compound & symmetry & method & resistivity times mean free path along worst axis [×10⁻¹⁶ Ω m²] & spin polarisation of current [%] \\
\hline
La4Al2S & C2/m & r²SCAN & 38.3 & -13 \\